Calculated properties

bare Ru(0001), tetrakis(dimethylamido)hafnium adsorbed on a full inhibitor layer of iodoethane (bound by EtI → C2H4* + I* + ½ H2; 2.5 per nm²), 1.57 nm² cell by transition-state theory on rev-vdW-DF2//r²SCAN+rVV10 (remark: not checked against measurements; with estimated vibrations) -> Arrhenius activation energy Ea,des for desorption of the intact molecule, T = 250 °C 0.70 eV, log10 of the molecular desorption rate constant in s⁻¹ at 150 °C 10.8, log10 of the molecular desorption rate constant in s⁻¹ at 250 °C 12.4
amorphous WO3 with an OH density of 4.1 nm⁻², as a model of native W oxide, MoCl5 adsorbed on a full inhibitor layer of (dimethylamino)trimethylsilane (bound by SiMe3(NMe2) + H* → SiC3H9* + C2H7N; 2.7 per nm²), less one molecule per cell,, A = 1.46 nm² per cell by transition-state theory on optB88-vdW//r²SCAN+rVV10 (remark: not checked against measurements; one patch of a glass that a learned potential made; with estimated vibrations) -> Arrhenius activation energy Ea,des for desorption of the intact molecule, T = 400 °C 0.89 eV, log10 of the molecular desorption rate constant in s⁻¹ at 250 °C 8.7, log10 of the molecular desorption rate constant in s⁻¹ at 400 °C 10.6, log10 of the molecular desorption rate constant in s⁻¹ at 550 °C 11.8
non-crystalline SiO2 with 4.1 surface OH groups per square nanometer, tetrakis(ethylmethylamido)hafnium adsorbed on a full inhibitor layer of butylphosphonic acid (bound by BuPO3H2 + OH* → PC4H10O3* + H2O; 3.4 per nm²), less one molecule per cell,, A = 1.45 nm² per cell by transition-state theory on optB88-vdW//r²SCAN+rVV10 (remark: not checked against measurements; one patch of a glass that a learned potential made; the slab has a lower form; with estimated vibrations) -> Arrhenius activation energy Ea,des for desorption of the intact molecule, T = 250 °C 2.01 eV, log10 of the molecular desorption rate constant in s⁻¹ at 150 °C 0.9, log10 of the molecular desorption rate constant in s⁻¹ at 250 °C 5.5, log10 of the molecular desorption rate constant in s⁻¹ at 350 °C 8.6
hydroxylated (0001) face of hexagonal wurtzite ZnO with OH in bridging positions at 5.6 groups per nm², RuO4 adsorbed, A = 1.08 nm² per cell by transition-state theory on optB88-vdW//r²SCAN+rVV10 (remark: not checked against measurements; includes a rearrangement of the surface; the polar slab has an unscreened field) -> Arrhenius activation energy Ea,des for desorption of the intact molecule, T = 250 °C 0.96 eV, log10 of the molecular desorption rate constant in s⁻¹ at 150 °C 5.8, log10 of the molecular desorption rate constant in s⁻¹ at 250 °C 8.0, log10 of the molecular desorption rate constant in s⁻¹ at 350 °C 9.5, log10 of the molecular desorption rate constant in s⁻¹ at 450 °C 10.6
clean (110) surface of tungsten, (cyclopentadienyl)tris(dimethylamido)hafnium adsorbed on a full inhibitor layer of trimethylamine (bound by NMe3 → C3H8N* + ½ H2; 3.4 per nm²), less one molecule per cell,, A = 1.48 nm² per cell by transition-state theory on r²SCAN+rVV10 (remark: not checked against measurements; with estimated vibrations) -> Arrhenius activation energy Ea,des for desorption of the intact molecule, T = 250 °C 0.96 eV, log10 of the pre-exponential for desorption of the adsorbed molecule without reaction, in s⁻¹, at 250 °C 19.1, log10 of the molecular desorption rate constant in s⁻¹ at 150 °C 7.6, log10 of the molecular desorption rate constant in s⁻¹ at 250 °C 9.8, log10 of the molecular desorption rate constant in s⁻¹ at 350 °C 11.3
bare Mo(110), MoOCl4 adsorbed on a full inhibitor layer of 3-hexyne (bound by hexyne → C6H9* + ½ H2; 3.3 per nm²), less one molecule per cell,, 1.54 nm² cell by transition-state theory on rev-vdW-DF2//r²SCAN+rVV10 (remark: not checked against measurements; with estimated vibrations) -> Arrhenius activation energy Ea,des for desorption of the intact molecule, T = 400 °C 4.14 eV, log10 of the molecular desorption rate constant in s⁻¹ at 250 °C -22.4, log10 of the molecular desorption rate constant in s⁻¹ at 400 °C -13.5, log10 of the molecular desorption rate constant in s⁻¹ at 550 °C -7.8
a-Si3N4 with 4.3 NH2/nm² and 4.3 NH/nm², bis(tert-butylimido)bis(dimethylamido)molybdenum adsorbed on a full inhibitor layer of butanal (bound by butanal → C4H8O*; 0.9 per nm²), A = 1.16 nm² per cell by transition-state theory on rev-vdW-DF2//r²SCAN+rVV10 (remark: not checked against measurements; crowded by its periodic images; one patch of a glass that a learned potential made; the slab has a lower form; with estimated vibrations) -> Arrhenius activation energy Ea,des for desorption of the intact molecule, T = 250 °C 0.98 eV, log10 of the molecular desorption rate constant in s⁻¹ at 150 °C 8.0, log10 of the molecular desorption rate constant in s⁻¹ at 250 °C 10.3, log10 of the molecular desorption rate constant in s⁻¹ at 350 °C 11.8
non-crystalline Al2O3 with 7.2 surface OH groups per square nanometer, HfCl4 adsorbed on a full inhibitor layer of bis(dimethylamino)dimethylsilane (bound by SiMe2(NMe2)2 + H* → SiC4H12N* + C2H7N; 1.8 per nm²), less one molecule per cell,, A = 1.11 nm² per cell by transition-state theory on rev-vdW-DF2//r²SCAN+rVV10 (remark: not checked against measurements; one patch of a glass that a learned potential made; the slab has a lower form; with estimated vibrations) -> Arrhenius activation energy Ea,des for desorption of the intact molecule, T = 250 °C 2.17 eV, log10 of the molecular desorption rate constant in s⁻¹ at 150 °C -8.9, log10 of the molecular desorption rate constant in s⁻¹ at 250 °C -3.9, log10 of the molecular desorption rate constant in s⁻¹ at 350 °C -0.5
clean (111) surface of copper, hexamethyldisilazane adsorbed, A = 0.88 nm² per cell by transition-state theory on optB88-vdW//r²SCAN+rVV10 (remark: not checked against measurements; crowded by its periodic images) -> Arrhenius activation energy Ea,des for desorption of the intact molecule, T = 250 °C 0.81 eV, log10 of the molecular desorption rate constant in s⁻¹ at 150 °C 6.6, log10 of the molecular desorption rate constant in s⁻¹ at 250 °C 8.5, log10 of the molecular desorption rate constant in s⁻¹ at 350 °C 9.7, log10 of the molecular desorption rate constant in s⁻¹ at 450 °C 10.6
amorphous HfO2 with 6.7 OH per nm², pentanenitrile adsorbed, 1.19 nm² cell by transition-state theory on rev-vdW-DF2//r²SCAN+rVV10 (remark: not checked against measurements; one patch of a glass that a learned potential made) -> Arrhenius activation energy Ea,des for desorption of the intact molecule, T = 250 °C 0.86 eV, log10 of the molecular desorption rate constant in s⁻¹ at 150 °C 7.6, log10 of the molecular desorption rate constant in s⁻¹ at 250 °C 9.5, log10 of the molecular desorption rate constant in s⁻¹ at 350 °C 10.8, log10 of the molecular desorption rate constant in s⁻¹ at 450 °C 11.8
clean TiN(100) surface, RuO4 adsorbed on a full inhibitor layer of butanal (bound by butanal → C4H7O* + ½ H2; 5.6 per nm²), A = 1.78 nm² per cell by transition-state theory on optB88-vdW//r²SCAN+rVV10 (remark: not checked against measurements; each molecule is taken to wait as the bound ion; the adsorbed precursor is ionized, so this holds only at about one per cell; with estimated vibrations) -> Arrhenius activation energy Ea,des for desorption of the intact molecule, T = 250 °C 1.00 eV, log10 of the molecular desorption rate constant in s⁻¹ at 150 °C 3.5, log10 of the molecular desorption rate constant in s⁻¹ at 250 °C 5.8, log10 of the molecular desorption rate constant in s⁻¹ at 350 °C 7.3
hydroxylated monoclinic ZrO2(-111), with 4.5 bridging OH per nm², bis(ethylcyclopentadienyl)ruthenium adsorbed on a full inhibitor layer of ethanol (bound by EtOH + OH* → C2H5O* + H2O; 4.5 per nm²), less one molecule per cell,, 1.33 nm² cell by transition-state theory on optB88-vdW//r²SCAN+rVV10 (remark: not checked against measurements; with estimated vibrations) -> Arrhenius activation energy Ea,des for desorption of the intact molecule, T = 250 °C 0.94 eV, log10 of the molecular desorption rate constant in s⁻¹ at 150 °C 7.0, log10 of the molecular desorption rate constant in s⁻¹ at 250 °C 9.2, log10 of the molecular desorption rate constant in s⁻¹ at 350 °C 10.6